Crystal & Space group & Theory & Remark & Result \\
\hline
Zn2CaSrCl8 & #82 & r²SCAN & doubtful & directional harmonic mean hole mass ⟨1/mh*⟩⁻¹ 1.672 mₑ \\
BaAg2SiTeS2Se & Cm & HLE16 & - & directional harmonic mean hole mass ⟨1/mh*⟩⁻¹ 0.700 mₑ \\
Zn6Te5Se & Cm & GGA-PBEsol & - & directional harmonic mean hole mass ⟨1/mh*⟩⁻¹ 0.207 mₑ; Voigt–Reuss–Hill shear modulus 24.37 GPa; modulus of elasticity (Hill average) 63.20 GPa; highest Γ-point phonon frequency of the simulation cell 208.7 1/cm; Poisson's ratio νH in the Hill approximation 0.297; polycrystalline longitudinal elastic wave velocity vl 3.848 km s⁻¹ \\
LaIBr2 & #36 & vdW-DF3-opt2 & - & directional harmonic mean hole mass ⟨1/mh*⟩⁻¹ 0.731 mₑ; highest Γ-point phonon frequency of the simulation cell 164.4 1/cm; ΔE_mix vs. Cmcm LaI3 and Cmcm LaBr3 9.456 meV atom⁻¹ \\
GePtO4 & #109 & r²SCAN & - & directional harmonic mean hole mass ⟨1/mh*⟩⁻¹ 1.836 mₑ \\
BeHg3S4 & P-43m & SOGGA & - & directional harmonic mean hole mass ⟨1/mh*⟩⁻¹ 0.856 mₑ; highest Γ-point phonon frequency of the simulation cell 492.1 1/cm \\
BaO3 & Aea2 & r²SCAN & - & directional harmonic mean hole mass ⟨1/mh*⟩⁻¹ 2.427 mₑ \\
BiIn3ZnTe4 & #1 & GGA-PBEsol & - & directional harmonic mean hole mass ⟨1/mh*⟩⁻¹ 0.253 mₑ \\
Bi4SOSe2Cl4 & #8 & r²SCAN+D3(BJ) & - & directional harmonic mean hole mass ⟨1/mh*⟩⁻¹ 1.147 mₑ; highest Γ-point phonon frequency of the simulation cell 466.1 1/cm \\
barium triselenide (BaSe3) & #7 & MS-PBEl & doubtful: it relaxed to a cell whose proportions differ from the given one's by over 8% & directional harmonic mean hole mass ⟨1/mh*⟩⁻¹ 0.920 mₑ \\
SnHg2SiP4 & #82 & PBEsol+D3 & - & directional harmonic mean hole mass ⟨1/mh*⟩⁻¹ 0.169 mₑ \\
Ga5InP6 & #25 & r²SCAN & - & directional harmonic mean hole mass ⟨1/mh*⟩⁻¹ 0.265 mₑ \\
HgSn2Pb2Se5 & #8 & r²SCAN & - & directional harmonic mean hole mass ⟨1/mh*⟩⁻¹ 0.213 mₑ \\
BiRb2CsF6 & #146 & r²SCAN & doubtful & directional harmonic mean hole mass ⟨1/mh*⟩⁻¹ 4.651 mₑ \\
GaInTe2S & #8 & EV93 & - & directional harmonic mean hole mass ⟨1/mh*⟩⁻¹ 0.419 mₑ \\
WSnBaO6 & #149 & LDA & - & directional harmonic mean hole mass ⟨1/mh*⟩⁻¹ 1.935 mₑ \\